hybrid DFT (HSE06) gives the (11-20) surface of IrB3 (P-6m2) (7.3 Å film) a computed VBM–CBM gap of 0.0 eV. sX-LDA gives the (100) surface of In2Al3Sb5 (Imm2) (8.9 Å film) a computed VBM–CBM gap of 1.2 eV. rMS-RPBEl gives Zr2HfMoC4 (P2/m) a computed VBM–CBM gap of 0.0 eV. DFT (PBEsol) gives La₂CrGa₆ (110) (Fm3̄m) (slab thickness = 6.3 Å) (remark: not the ground state) a computed VBM–CBM gap of 0.0 eV. hybrid DFT (HSE06) gives Sr₆AsP₂At₃ (C2/m) a computed VBM–CBM gap of 2.3 eV. DFT (LDA) predicts that PtBiSb (001) (P2₁3) (slab thickness = 9.9 Å) has a computed VBM–CBM gap of 0.0 eV. hybrid DFT (HSE06) gives Ag₂CdSiSe₂Te₂ (Fmm2) a computed VBM–CBM gap of 0.9 eV. TASK gives the (11-20) surface of BaSrMgPd (R3m) (11.4 Å film) a computed VBM–CBM gap of 0.0 eV. hybrid DFT (HSE06) predicts that Hf₃TaSiC (Aem2) has a computed VBM–CBM gap of 0.0 eV. hybrid DFT (HSE06) predicts that AgCu₂PS₄ (Pmn2₁) has a computed VBM–CBM gap of 2.6 eV. hybrid DFT (HSE06) predicts that Y₂PdGe (010) (Amm2) (slab thickness = 3.9 Å) has a computed VBM–CBM gap of 0.2 eV. hybrid DFT (HSE06) predicts that the (100) surface of LaMnRuP2 (I-4m2) (4.0 Å film) has a computed VBM–CBM gap of 0.0 eV. HSE06+D3(BJ) predicts that As₃PTe₆ (Cm) has a computed VBM–CBM gap of 0.3 eV. HSE06@PBE gives the (110) surface of zinc-blende AlAs (F-43m) (4.0 Å film) a computed VBM–CBM gap of 2.7 eV. Experiment gives bulk AlAs (F-43m) a band gap of 2.17 eV (298 K). WC gives In₂AlAs₃ (110) (C222₁) (slab thickness = 11.3 Å) a computed VBM–CBM gap of 0.9 eV. HSEsol gives Ti₃Ni₂ (110) (P4/mmm) (slab thickness = 8.4 Å) a computed VBM–CBM gap of 0.0 eV.